Relaxed structures from a DFT study of Mg on Al's site next to Zr on Al's site in Al2O3 (R-3c)

They can include metastable forms and reference structures, such as a clean host or a free molecule. Learned potentials proposed many of the starting structures, and made any amorphous part.

A periodic cell (Al74MgO114Zr), relaxed in DD-r2SCAN (32.2% exact exchange):
190
Lattice="4.7188 10.8976 -4.2966 7.0782 -9.5354 -4.2966 -11.797 -1.3622 -4.2966" pbc="T T T"
O -0.726 -1.474 -11.811
O 1.636 0.111 -11.812
O -0.914 1.362 -11.813
Al -0.001 -0.002 -10.981
Al 0.005 -2.723 -10.499
Al -2.354 1.361 -10.507
Al 2.359 1.358 -10.506
O -1.643 -5.335 -9.655
O 0.91 -4.091 -9.664
O -1.632 -2.836 -9.665
O 3.069 -2.833 -9.67
O -3.978 -1.258 -9.675
O 0.721 -1.251 -9.67
O 5.447 -1.247 -9.674
O -1.444 -0.003 -9.671
O 3.274 -0.005 -9.677
O -3.986 1.249 -9.673
O 0.724 1.255 -9.666
O 5.447 1.251 -9.682
O -1.639 2.834 -9.679
O 3.079 2.836 -9.67
O -3.804 4.08 -9.669
O 0.915 4.087 -9.663
O -1.642 5.341 -9.667
O -3.81 -4.073 -9.648
Al 4.716 2.712 -8.853
Al 0.002 -5.452 -8.826
Al -4.729 -5.438 -8.817
Al -2.354 -1.365 -8.829
Al 2.357 -1.36 -8.833
Al 7.08 -1.348 -8.829
Al -4.708 2.71 -8.83
Al -0.006 2.727 -8.848
Al -2.361 6.816 -8.834
Al 2.354 -4.087 -8.35
Al -4.719 -0.014 -8.356
Al -0.001 -0.005 -8.362
Al 4.72 -0.012 -8.365
Al 9.442 0.003 -8.358
Al -2.372 4.088 -8.366
Al 2.361 4.079 -8.365
Al -4.725 8.174 -8.354
Al -4.719 -8.171 -8.342
Al -2.361 -4.087 -8.344
O 4.013 1.464 -7.562
O -0.916 -9.535 -7.517
O -3.082 -8.283 -7.514
O -5.444 -6.701 -7.507
O -0.723 -6.702 -7.516
O 1.444 -5.45 -7.515
O -3.274 -5.447 -7.508
O -5.444 -4.202 -7.511
O -0.723 -4.201 -7.516
O 3.986 -4.197 -7.512
O -3.074 -2.618 -7.513
O 1.63 -2.622 -7.52
O 6.334 -2.589 -7.508
O -5.596 -1.389 -7.526
O -0.914 -1.363 -7.523
O 3.804 -1.383 -7.546
O 8.521 -1.356 -7.521
O -3.084 -0.118 -7.523
O 1.631 -0.124 -7.536
O 6.36 -0.109 -7.526
O -5.423 1.476 -7.52
O -0.747 1.469 -7.545
O 8.723 1.472 -7.524
O -3.271 2.723 -7.523
O 1.454 2.73 -7.496
O 6.186 2.717 -7.53
O -5.414 3.982 -7.51
O -0.741 3.973 -7.546
O 4.001 3.989 -7.512
O 8.716 3.975 -7.523
O 1.635 5.542 -7.485
O -7.798 5.563 -7.513
O -3.084 5.563 -7.521
O -5.631 6.809 -7.507
O -0.922 6.82 -7.524
O -3.085 8.067 -7.52
Al -7.078 -6.815 -6.686
Al -2.36 -6.812 -6.685
Al 2.359 -6.811 -6.685
Al -4.711 -2.73 -6.684
Al -0.005 -2.726 -6.683
Al 4.702 -2.718 -6.671
Al 9.433 -2.701 -6.664
Al -7.048 1.35 -6.663
Al -2.383 1.349 -6.687
Al 2.378 1.303 -6.663
Al 7.104 1.345 -6.684
Al -4.71 5.457 -6.672
Al -0.051 5.457 -6.703
Al 4.747 5.478 -6.704
Al -2.358 9.541 -6.689
Al -0.064 2.667 -6.258
Al 4.803 2.697 -6.264
Al 2.358 -9.531 -6.211
Al -4.724 -5.451 -6.202
Al 0.001 -5.449 -6.205
Al 4.709 -5.442 -6.204
Al -7.066 -1.356 -6.215
Al -2.357 -1.363 -6.206
Al 2.356 -1.387 -6.212
Al 7.07 -1.36 -6.197
Al -4.713 2.726 -6.202
Al -2.381 6.83 -6.208
Al 7.098 6.814 -6.208
Al 2.344 6.875 -6.241
Al -9.458 2.727 -6.147
O 3.216 2.492 -5.457
O 3.085 -8.063 -5.372
O 0.911 -6.815 -5.369
O 5.624 -6.805 -5.366
O -1.639 -5.563 -5.367
O 3.078 -5.562 -5.37
O -8.711 -3.976 -5.369
O -3.995 -3.984 -5.362
O 0.721 -3.981 -5.371
O 5.438 -3.975 -5.366
O -6.161 -2.724 -5.37
O -1.45 -2.729 -5.381
O 3.27 -2.741 -5.372
O -8.717 -1.472 -5.372
O -3.989 -1.477 -5.365
O 0.713 -1.48 -5.377
O 5.441 -1.477 -5.365
O 3.116 0.034 -5.43
O -1.639 0.112 -5.375
O 5.67 1.346 -5.387
O -8.517 1.363 -5.359
O -3.811 1.357 -5.373
O 0.885 1.374 -5.412
O -6.343 2.613 -5.359
O -1.668 2.61 -5.382
O -4.001 4.199 -5.366
O 0.528 4.194 -5.405
O 5.439 4.201 -5.369
O -1.491 5.482 -5.36
O 3.347 5.591 -5.397
O 0.717 6.691 -5.366
O 5.48 6.713 -5.36
O 3.079 8.299 -5.369
O 0.913 9.539 -5.376
O 7.784 -5.549 -5.332
O -6.34 0.109 -5.345
Zr 2.347 4.033 -4.667
Al 4.721 -8.173 -4.536
Al -2.353 -4.086 -4.547
Al 2.355 -4.089 -4.533
Al -9.44 -0.005 -4.537
Al -4.714 -0.002 -4.53
Al 0.011 0.01 -4.531
Al 4.71 0.006 -4.54
Al -2.374 4.085 -4.533
Al 4.717 8.177 -4.527
Al 2.368 -6.814 -4.069
Al -4.725 -2.719 -4.067
Al -0.001 -2.708 -4.063
Al 4.715 -2.718 -4.054
Al -7.073 1.358 -4.051
Al -2.359 1.363 -4.064
Mg 2.369 1.258 -3.966
Al -0.079 5.494 -4.03
Al 4.789 5.491 -4.037
O 1.648 -5.346 -3.226
O -0.915 -4.075 -3.242
O 3.808 -4.089 -3.22
O 1.634 -2.855 -3.22
O -3.093 -2.833 -3.222
O -5.438 -1.253 -3.222
O -0.77 -1.268 -3.231
O 3.99 -1.257 -3.218
O 1.355 -0.118 -3.179
O -3.279 0.008 -3.224
O 4.121 1.238 -3.19
O -5.441 1.254 -3.214
O -0.73 1.259 -3.223
O -3.087 2.834 -3.224
O -0.932 4.095 -3.214
O 3.861 4.126 -3.175
O 1.575 5.397 -3.18
O 1.606 2.879 -3.121
Al 2.351 -1.38 -2.379
Al -2.369 -1.344 -2.389
Al -0.027 2.719 -2.357
Al 0 -0.024 -1.91
O -1.639 -0.106 -1.074
O 0.711 1.467 -1.059
O 0.908 -1.377 -1.043

A periodic cell (Al74MgO114Zr, charge -1, net moment 1 μB), relaxed in DD-r2SCAN (32.2% exact exchange):
190
Lattice="4.7188 10.8976 -4.2966 7.0782 -9.5354 -4.2966 -11.797 -1.3622 -4.2966" pbc="T T T"
O -0.725 -1.466 -11.811
O 1.637 0.111 -11.808
O -0.917 1.365 -11.807
Al 0 0 -10.979
Al 0.002 -2.722 -10.503
Al -2.355 1.362 -10.504
Al 2.359 1.359 -10.504
O 0.907 -4.092 -9.664
O -1.632 -2.835 -9.663
O 3.062 -2.831 -9.674
O -3.975 -1.26 -9.676
O 0.718 -1.25 -9.669
O 5.446 -1.245 -9.676
O -1.445 -0.001 -9.669
O 3.273 -0.008 -9.682
O -3.986 1.25 -9.671
O 0.723 1.257 -9.663
O 5.45 1.25 -9.687
O -1.638 2.834 -9.679
O 3.079 2.836 -9.669
O -3.799 4.08 -9.672
O 0.915 4.088 -9.661
O -1.642 5.344 -9.67
O -1.649 -5.336 -9.646
O -3.811 -4.07 -9.641
Al 4.714 2.708 -8.852
Al -0.004 -5.456 -8.83
Al -4.727 -5.44 -8.816
Al -2.353 -1.366 -8.829
Al 2.355 -1.36 -8.835
Al 7.082 -1.36 -8.83
Al -4.715 2.716 -8.828
Al -0.006 2.731 -8.833
Al -2.357 6.818 -8.833
Al 2.351 -4.088 -8.355
Al -4.719 -0.013 -8.356
Al -0.001 0.002 -8.358
Al 4.724 -0.018 -8.371
Al 9.444 0.001 -8.36
Al -2.373 4.089 -8.367
Al -4.724 8.176 -8.356
Al -4.717 -8.169 -8.341
Al -2.361 -4.09 -8.347
Al 2.362 4.084 -8.349
O 3.807 -1.389 -7.552
O 4.02 1.452 -7.584
O -0.749 3.976 -7.559
O -0.914 -9.536 -7.513
O -3.082 -8.284 -7.506
O -5.446 -6.701 -7.502
O -0.723 -6.702 -7.51
O -3.275 -5.444 -7.501
O 1.443 -5.45 -7.514
O -5.444 -4.201 -7.511
O -0.724 -4.2 -7.516
O 3.977 -4.197 -7.509
O -3.073 -2.617 -7.513
O 1.628 -2.622 -7.522
O 6.343 -2.602 -7.513
O -5.593 -1.389 -7.526
O -0.913 -1.36 -7.525
O 8.526 -1.356 -7.518
O -3.082 -0.116 -7.523
O 1.634 -0.126 -7.539
O 6.363 -0.115 -7.527
O -5.42 1.474 -7.516
O -0.746 1.472 -7.539
O 8.723 1.471 -7.523
O -3.273 2.724 -7.523
O 1.452 2.731 -7.497
O 6.189 2.713 -7.532
O -5.417 3.984 -7.516
O 4.007 3.991 -7.515
O 8.714 3.975 -7.522
O -7.793 5.577 -7.507
O -3.09 5.566 -7.528
O 1.637 5.557 -7.502
O -5.628 6.817 -7.504
O -0.922 6.817 -7.525
O -3.084 8.069 -7.522
O -7.898 2.783 -7.417
Al -7.076 -6.816 -6.684
Al -2.36 -6.81 -6.677
Al 2.357 -6.812 -6.684
Al -4.709 -2.73 -6.683
Al -0.007 -2.726 -6.684
Al 4.711 -2.724 -6.68
Al 9.434 -2.713 -6.668
Al 2.384 1.302 -6.661
Al 7.104 1.341 -6.683
Al -7.052 1.357 -6.662
Al -2.377 1.354 -6.684
Al -0.042 5.448 -6.692
Al -4.716 5.454 -6.679
Al 4.741 5.495 -6.695
Al -2.356 9.541 -6.689
Al 4.803 2.696 -6.266
Al 2.361 -9.533 -6.211
Al -4.722 -5.45 -6.2
Al 0.001 -5.449 -6.206
Al 4.708 -5.442 -6.206
Al -7.064 -1.353 -6.217
Al -2.357 -1.361 -6.207
Al 2.357 -1.394 -6.214
Al 7.074 -1.366 -6.201
Al -9.464 2.716 -6.176
Al -4.715 2.726 -6.203
Al -0.053 2.691 -6.23
Al -2.384 6.83 -6.209
Al 7.107 6.82 -6.209
Al 2.35 6.857 -6.228
O 3.238 2.432 -5.491
O 3.084 -8.063 -5.37
O 0.912 -6.816 -5.369
O 5.618 -6.805 -5.362
O -1.636 -5.562 -5.369
O 3.077 -5.563 -5.369
O -8.702 -3.968 -5.373
O -3.994 -3.98 -5.364
O 0.726 -3.979 -5.378
O 5.438 -3.975 -5.364
O -6.159 -2.722 -5.37
O -1.451 -2.726 -5.388
O 3.273 -2.746 -5.375
O -8.716 -1.469 -5.372
O -3.988 -1.476 -5.365
O 0.712 -1.481 -5.38
O 5.443 -1.478 -5.369
O 3.113 0.013 -5.427
O -1.641 0.11 -5.374
O 5.678 1.34 -5.39
O -3.813 1.354 -5.372
O 0.878 1.363 -5.417
O -1.679 2.606 -5.38
O -4.003 4.2 -5.367
O 0.471 4.218 -5.416
O 5.444 4.197 -5.372
O -1.518 5.497 -5.356
O 3.408 5.668 -5.414
O 0.715 6.704 -5.371
O 5.517 6.734 -5.357
O 3.081 8.313 -5.372
O 0.912 9.539 -5.373
O 7.781 -5.548 -5.315
O -6.339 0.106 -5.343
O -8.513 1.361 -5.345
O -6.33 2.609 -5.34
Zr 2.402 4.007 -4.673
Al 4.72 -8.172 -4.533
Al -2.349 -4.085 -4.54
Al 2.355 -4.09 -4.533
Al -9.443 -0.001 -4.537
Al -4.714 -0.004 -4.529
Al 0.013 0.014 -4.531
Al 4.704 0.01 -4.543
Al -2.37 4.092 -4.535
Al 4.721 8.173 -4.532
Al 2.365 -6.812 -4.067
Al -4.72 -2.724 -4.064
Al 0.003 -2.703 -4.069
Al 4.717 -2.717 -4.059
Al -7.075 1.358 -4.051
Al -2.362 1.363 -4.063
Al -0.047 5.464 -4.05
Mg 2.362 1.29 -3.965
Al 4.759 5.484 -4.049
O -0.904 -4.062 -3.267
O 1.648 -5.342 -3.227
O 3.811 -4.089 -3.221
O -3.089 -2.831 -3.222
O 1.642 -2.848 -3.228
O -5.437 -1.256 -3.223
O -0.766 -1.266 -3.232
O 3.995 -1.257 -3.218
O 1.358 -0.111 -3.179
O -3.28 0.005 -3.223
O 4.123 1.237 -3.189
O -5.441 1.251 -3.211
O -0.741 1.254 -3.218
O -3.094 2.833 -3.223
O -0.947 4.095 -3.207
O 1.581 5.394 -3.167
O 1.574 2.852 -3.073
Al 2.353 -1.373 -2.383
Al -2.366 -1.35 -2.388
Al -0.034 2.72 -2.356
Al 0 -0.019 -1.909
O -1.641 -0.102 -1.073
O 0.91 -1.374 -1.044
O 0.698 1.457 -1.037

A periodic cell (Al74MgO114Zr), relaxed in r2SCAN:
190
Lattice="4.7594 10.9914 -4.332 7.1392 -9.6175 -4.332 -11.8986 -1.3739 -4.332" pbc="T T T"
O -0.732 -1.487 -11.908
O 1.65 0.112 -11.909
O -0.922 1.374 -11.91
Al -0.001 -0.002 -11.074
Al 0.006 -2.747 -10.583
Al -2.374 1.373 -10.592
Al 2.379 1.37 -10.591
O -4.013 -1.269 -9.755
O 5.493 -1.258 -9.753
O -1.456 -0.003 -9.751
O 3.302 -0.004 -9.757
O -4.021 1.259 -9.752
O 5.494 1.261 -9.762
O -1.653 2.859 -9.758
O -1.657 -5.38 -9.735
O -3.843 -4.108 -9.727
O 0.918 -4.126 -9.743
O -1.646 -2.86 -9.744
O 3.095 -2.858 -9.75
O 0.728 -1.262 -9.749
O 0.73 1.266 -9.746
O 3.105 2.861 -9.75
O -3.836 4.115 -9.749
O 0.923 4.123 -9.742
O -1.656 5.387 -9.746
Al -4.77 -5.485 -8.891
Al 0.001 -5.499 -8.901
Al -2.374 -1.376 -8.904
Al 2.378 -1.372 -8.907
Al 7.141 -1.36 -8.904
Al -4.748 2.734 -8.905
Al 4.756 2.735 -8.928
Al -0.006 2.751 -8.923
Al -2.382 6.875 -8.909
Al -4.759 -8.241 -8.409
Al -2.381 -4.122 -8.411
Al 2.374 -4.122 -8.417
Al -4.76 -0.014 -8.423
Al -0.001 -0.005 -8.429
Al 4.761 -0.012 -8.432
Al 9.524 0.003 -8.425
Al -2.392 4.124 -8.432
Al 2.381 4.114 -8.43
Al -4.766 8.244 -8.42
O -0.924 -9.617 -7.579
O -3.108 -8.355 -7.575
O -5.491 -6.759 -7.568
O -0.729 -6.76 -7.578
O -3.302 -5.493 -7.569
O 1.456 -5.497 -7.577
O -5.491 -4.238 -7.573
O -0.73 -4.237 -7.578
O 4.021 -4.233 -7.574
O -3.1 -2.641 -7.574
O 1.644 -2.644 -7.581
O 6.389 -2.612 -7.569
O -5.645 -1.401 -7.588
O -0.922 -1.375 -7.585
O 3.837 -1.394 -7.609
O 8.595 -1.367 -7.582
O -3.11 -0.119 -7.585
O 1.645 -0.125 -7.598
O 6.415 -0.11 -7.588
O -5.47 1.489 -7.582
O -0.754 1.481 -7.607
O 4.048 1.477 -7.624
O 8.798 1.485 -7.586
O -3.3 2.747 -7.585
O 6.239 2.74 -7.592
O 1.467 2.753 -7.557
O -5.461 4.016 -7.572
O -0.747 4.007 -7.607
O 4.036 4.023 -7.574
O 8.792 4.009 -7.585
O -7.865 5.611 -7.575
O -3.111 5.611 -7.583
O -5.68 6.867 -7.568
O -0.931 6.878 -7.586
O -3.112 8.136 -7.582
O 1.648 5.59 -7.547
Al -0.051 5.505 -6.76
Al 4.788 5.524 -6.761
Al -7.139 -6.874 -6.743
Al -2.38 -6.87 -6.742
Al 2.38 -6.87 -6.742
Al -4.751 -2.753 -6.742
Al -0.004 -2.749 -6.739
Al 4.743 -2.742 -6.729
Al 9.514 -2.724 -6.721
Al 2.398 1.314 -6.72
Al -7.109 1.36 -6.721
Al -2.404 1.361 -6.744
Al 7.166 1.356 -6.741
Al -4.751 5.503 -6.729
Al -2.378 9.623 -6.746
Al 2.379 -9.613 -6.26
Al -4.764 -5.497 -6.251
Al 0.001 -5.496 -6.254
Al 4.75 -5.488 -6.253
Al -7.127 -1.367 -6.264
Al -2.377 -1.375 -6.254
Al 2.377 -1.398 -6.26
Al -4.754 2.749 -6.251
Al -0.063 2.689 -6.307
Al 4.846 2.721 -6.314
Al -2.401 6.889 -6.257
Al 2.363 6.933 -6.29
Al 7.158 6.872 -6.256
Al 7.131 -1.371 -6.245
Al -9.54 2.752 -6.199
O 3.141 0.036 -5.474
O 0.894 1.385 -5.457
O 3.245 2.513 -5.501
O 3.112 -8.132 -5.416
O 0.919 -6.873 -5.413
O 5.673 -6.864 -5.41
O -1.653 -5.611 -5.411
O 3.104 -5.61 -5.415
O 7.852 -5.596 -5.376
O -8.786 -4.01 -5.413
O -4.029 -4.018 -5.406
O 0.727 -4.015 -5.415
O 5.485 -4.009 -5.41
O -1.462 -2.752 -5.425
O 3.298 -2.764 -5.416
O -6.214 -2.747 -5.415
O -8.793 -1.485 -5.416
O -4.023 -1.489 -5.409
O 0.72 -1.492 -5.421
O 5.488 -1.489 -5.41
O -6.395 0.11 -5.389
O -1.653 0.113 -5.419
O -8.591 1.375 -5.405
O -3.843 1.369 -5.417
O 5.719 1.358 -5.43
O -6.398 2.635 -5.403
O -1.681 2.633 -5.426
O -4.035 4.235 -5.411
O 0.533 4.23 -5.449
O 5.486 4.237 -5.413
O -1.503 5.529 -5.404
O 3.375 5.637 -5.44
O 0.722 6.748 -5.41
O 5.526 6.77 -5.404
O 3.105 8.37 -5.413
O 0.921 9.621 -5.42
Zr 2.366 4.065 -4.71
Al 4.762 -8.243 -4.575
Al -2.373 -4.121 -4.587
Al 2.375 -4.125 -4.572
Al -9.521 -0.005 -4.577
Al -4.755 -0.002 -4.569
Al 0.011 0.01 -4.571
Al 4.75 0.007 -4.579
Al -2.394 4.121 -4.573
Al 4.758 8.247 -4.566
Al 2.389 -6.872 -4.101
Al -4.765 -2.742 -4.099
Al -0.001 -2.732 -4.094
Al 4.755 -2.742 -4.085
Al -7.134 1.37 -4.083
Al -2.379 1.374 -4.095
Al -0.077 5.542 -4.06
Al 4.828 5.536 -4.067
Mg 2.389 1.272 -3.995
O 1.662 -5.392 -3.252
O -0.924 -4.111 -3.268
O -0.776 -1.279 -3.257
O -3.307 0.008 -3.25
O -0.736 1.27 -3.25
O -3.113 2.859 -3.251
O 3.84 -4.125 -3.247
O -3.119 -2.858 -3.249
O 1.648 -2.88 -3.246
O -5.485 -1.264 -3.249
O 4.024 -1.268 -3.245
O 1.367 -0.118 -3.204
O 4.155 1.248 -3.216
O -5.487 1.265 -3.241
O -0.939 4.13 -3.241
O 3.893 4.16 -3.201
O 1.59 5.445 -3.205
O 1.619 2.905 -3.147
Al -2.389 -1.356 -2.411
Al 2.371 -1.392 -2.401
Al -0.028 2.743 -2.378
Al 0.001 -0.024 -1.923
O 0.916 -1.389 -1.051
O -1.653 -0.107 -1.083
O 0.717 1.48 -1.069

A periodic cell (Al74MgO114Zr, charge -1, net moment 1 μB), relaxed in r2SCAN:
190
Lattice="4.7594 10.9914 -4.332 7.1392 -9.6175 -4.332 -11.8986 -1.3739 -4.332" pbc="T T T"
O -0.731 -1.48 -11.908
O 1.651 0.112 -11.905
O -0.925 1.377 -11.904
Al -0.001 0 -11.071
Al 0.003 -2.746 -10.587
Al -2.375 1.374 -10.589
Al 2.379 1.371 -10.589
O 3.088 -2.856 -9.754
O -4.009 -1.27 -9.756
O 5.492 -1.255 -9.756
O 3.301 -0.008 -9.761
O 5.497 1.261 -9.767
O -1.652 2.858 -9.759
O -3.831 4.115 -9.751
O -1.663 -5.382 -9.727
O -3.844 -4.105 -9.72
O 0.915 -4.127 -9.743
O -1.646 -2.859 -9.743
O 0.725 -1.261 -9.749
O -1.457 -0.001 -9.748
O -4.02 1.261 -9.75
O 0.729 1.267 -9.742
O 3.105 2.861 -9.748
O 0.923 4.123 -9.74
O -1.656 5.39 -9.749
Al -4.768 -5.487 -8.891
Al -0.004 -5.503 -8.905
Al -2.373 -1.377 -8.904
Al 2.376 -1.372 -8.909
Al 7.143 -1.371 -8.904
Al -4.755 2.74 -8.902
Al 4.754 2.732 -8.927
Al -0.006 2.755 -8.907
Al -2.378 6.876 -8.908
Al -4.757 -8.239 -8.408
Al -2.381 -4.126 -8.414
Al 2.371 -4.124 -8.421
Al -4.76 -0.013 -8.423
Al -0.001 0.002 -8.425
Al 4.765 -0.017 -8.438
Al 9.526 0.001 -8.427
Al -2.393 4.125 -8.433
Al 2.383 4.119 -8.414
Al -4.765 8.246 -8.423
O -0.922 -9.618 -7.575
O -3.109 -8.355 -7.568
O -5.492 -6.759 -7.564
O -0.729 -6.76 -7.573
O -3.303 -5.491 -7.562
O 1.455 -5.497 -7.575
O -5.491 -4.237 -7.573
O -0.73 -4.236 -7.578
O 4.011 -4.233 -7.57
O -3.099 -2.64 -7.575
O 1.642 -2.644 -7.584
O 6.398 -2.625 -7.575
O -5.642 -1.401 -7.588
O -0.921 -1.372 -7.586
O 3.84 -1.401 -7.614
O 8.599 -1.368 -7.58
O -3.108 -0.117 -7.584
O 1.649 -0.127 -7.601
O 6.417 -0.116 -7.589
O -5.467 1.486 -7.578
O -0.752 1.485 -7.601
O 4.055 1.466 -7.645
O 8.798 1.484 -7.585
O -3.301 2.748 -7.584
O 6.243 2.737 -7.594
O 1.465 2.754 -7.558
O -5.465 4.018 -7.578
O -0.755 4.01 -7.62
O 4.043 4.026 -7.577
O 8.789 4.009 -7.584
O -7.86 5.624 -7.569
O -3.117 5.614 -7.59
O 1.65 5.606 -7.566
O -5.677 6.876 -7.566
O -0.93 6.875 -7.587
O -3.111 8.138 -7.583
O -7.968 2.806 -7.48
Al 4.782 5.543 -6.752
Al -7.137 -6.875 -6.74
Al -2.381 -6.869 -6.733
Al 2.377 -6.871 -6.742
Al -4.75 -2.753 -6.74
Al -0.007 -2.749 -6.741
Al 4.752 -2.747 -6.737
Al 9.516 -2.736 -6.725
Al 2.404 1.313 -6.718
Al -7.113 1.368 -6.719
Al -2.397 1.366 -6.741
Al 7.166 1.352 -6.74
Al -4.757 5.501 -6.736
Al -0.041 5.495 -6.748
Al -2.377 9.623 -6.746
Al 2.382 -9.615 -6.26
Al 0.001 -5.496 -6.256
Al 4.749 -5.488 -6.256
Al -7.125 -1.364 -6.267
Al -2.377 -1.372 -6.256
Al 2.378 -1.405 -6.262
Al -4.756 2.75 -6.252
Al -0.052 2.714 -6.277
Al 4.846 2.721 -6.316
Al -2.404 6.888 -6.258
Al 2.37 6.913 -6.276
Al 7.168 6.879 -6.257
Al -4.762 -5.497 -6.249
Al 7.135 -1.378 -6.25
Al -9.546 2.74 -6.229
O 3.139 0.016 -5.472
O 0.887 1.374 -5.461
O 3.265 2.456 -5.536
O 0.477 4.254 -5.458
O 3.438 5.715 -5.457
O 3.111 -8.133 -5.414
O 0.92 -6.875 -5.414
O 5.666 -6.864 -5.406
O -1.65 -5.61 -5.413
O 3.104 -5.611 -5.413
O 7.848 -5.596 -5.359
O -8.777 -4.002 -5.417
O -4.028 -4.014 -5.409
O 0.732 -4.014 -5.423
O 5.485 -4.009 -5.408
O 3.301 -2.769 -5.419
O -6.212 -2.745 -5.415
O -1.463 -2.749 -5.433
O -8.792 -1.482 -5.416
O -4.022 -1.488 -5.409
O 0.719 -1.493 -5.424
O 5.49 -1.49 -5.413
O -6.393 0.108 -5.387
O -1.655 0.111 -5.418
O -8.587 1.373 -5.391
O -3.846 1.366 -5.417
O 5.726 1.353 -5.434
O -6.386 2.631 -5.385
O -1.693 2.628 -5.424
O -4.037 4.236 -5.412
O 5.493 4.233 -5.416
O -1.53 5.543 -5.4
O 0.721 6.762 -5.415
O 5.564 6.791 -5.402
O 3.107 8.383 -5.416
O 0.92 9.621 -5.417
Zr 2.423 4.04 -4.716
Al 4.761 -8.243 -4.573
Al -2.369 -4.12 -4.58
Al 2.375 -4.125 -4.573
Al -9.524 -0.001 -4.577
Al -4.755 -0.004 -4.568
Al 0.013 0.014 -4.57
Al 4.744 0.01 -4.583
Al -2.391 4.128 -4.574
Al 4.762 8.242 -4.571
Al 2.386 -6.871 -4.099
Al -4.761 -2.747 -4.095
Al 0.003 -2.726 -4.1
Al 4.757 -2.741 -4.09
Al -7.136 1.37 -4.083
Al -2.383 1.375 -4.095
Al -0.045 5.51 -4.081
Al 4.798 5.529 -4.08
Mg 2.382 1.304 -3.994
O 1.663 -5.388 -3.254
O -0.912 -4.098 -3.294
O 1.656 -2.872 -3.255
O -0.773 -1.277 -3.259
O -3.121 2.857 -3.25
O 3.844 -4.124 -3.248
O -3.116 -2.855 -3.249
O -5.484 -1.267 -3.25
O 4.029 -1.268 -3.245
O 1.369 -0.111 -3.204
O -3.308 0.005 -3.249
O 4.157 1.247 -3.215
O -5.488 1.261 -3.237
O -0.747 1.265 -3.245
O -0.955 4.131 -3.233
O 1.596 5.44 -3.194
O 1.585 2.879 -3.102
Al -2.386 -1.362 -2.409
Al 2.373 -1.385 -2.405
Al -0.036 2.743 -2.378
Al 0.001 -0.02 -1.922
O 0.918 -1.386 -1.052
O -1.655 -0.103 -1.082
O 0.705 1.47 -1.046
